| formula | system | functional | remark | potential energy relative to the slab at rest and the projectile at infinity [eV] |
|---|---|---|---|---|
| uncovered (-111) face of HfO2 in the monoclinic phase | one impact of a neutral 25 eV N atom, 0° incidence, aim 0.1 Å from the highest Hf atom, line of flight 1.69 Å from O at 0 Å and 0.10 Å from Hf at −0.9 Å relative to the top, T_slab = 0 K, at F_max on the projectile | PBEsol on r2SCAN geometries | not checked against measurements; one trajectory, not a mean | 21.86 |
| amorphous SiO2 grafted with 4.1 Si-CH3 per nm² | one impact of a neutral 25 eV Kr atom, incident along the normal, on a line that passes 0.98 Å from H 1.2 Å above the top and 1.54 Å from H 1.4 Å above the top, slab at 0 K, at the moment of the greatest force on the projectile | RPBE on r2SCAN geometries | not checked against measurements; one trajectory, not a mean; a learned potential made the glass | 7.22 |
| (100)-oriented Si0.5Ge0.5 (2×1 surface reconstruction, termination of 1 Cl/dimer atom) | one impact of a neutral 25 eV Ne atom, normal incidence, aim point 0.1 Å from the highest-lying Si, line–atom distances 0.64 Å (Cl, 1.9 Å above top) and 0.10 Å (Si, at top), 0 K slab, at the peak of the force on the projectile | RPBE on r2SCAN geometries | not checked against measurements; one trajectory, not a mean | 13.49 |
| Br-terminated Si(100)-(2×1) (one Br per dimer atom) | one impact of a neutral 50 eV Ar atom, incident at 55° from the normal, on a line that passes 1.80 Å from Br 2.1 Å above the top and 1.84 Å from Br 2.1 Å above the top, slab at 0 K, at the moment of the greatest force on the projectile | r2SCAN+rVV10 on r2SCAN geometries | not checked against measurements; one trajectory, not a mean | 22.12 |
| (2×1) O overlayer of 0.5 ML coverage on Mo(110), O in threefold hollows | one impact of a neutral 50 eV Ar atom, incident at 55° from the normal, on a line that passes 1.28 Å from O 1.1 Å above the top and 1.56 Å from Mo at the top, slab at 0 K, at the moment of the greatest force on the projectile | r2SCAN+rVV10 on r2SCAN geometries | not checked against measurements; one trajectory, not a mean | 11.61 |
| monolayer WS2 | one impact of a neutral 25 eV H atom, incidence along the surface normal, lateral distance 0.49 Å to an S at the top and 1.42 Å to a W 1.6 Å below the top, slab temperature 0 K, at peak projectile force | PBEsol on r2SCAN geometries | not checked against measurements; the pseudopotentials make the closest collision's repulsion too low; one trajectory, not a mean | 23.17 |
| reconstructed adsorbate-free β-Si3N4(0001) | one impact of a neutral 35 eV Ar atom, incident along the normal, aimed at a point 0.1 Å from the highest Si atom, on a line that passes 0.10 Å from Si 0.6 Å below the top and 1.66 Å from N at the top, slab at 0 K, at the moment of the greatest force on the projectile | RPBE on r2SCAN geometries | not checked against measurements; one trajectory, not a mean | 20.35 |
| pristine W(110) | one impact of a neutral 50 eV Ar atom, at normal incidence, lateral offsets 1.57 Å and 1.69 Å from two W atoms at the top, surface at 0 K, at F_max on the projectile | DFT (r2SCAN) | not checked against measurements; one trajectory, not a mean | 33.40 |